DFT results

DFT-PBEsol gives Hf2ZrC3 [I4/mmm] a volume per atom of 12.4 Å3/atom. r2SCAN+D3(BJ)-ATM gives β-GaAlO3 [C2/m] (remark: without LO-TO splitting) a highest-frequency Γ mode without LO–TO splitting of 812 cm^-1.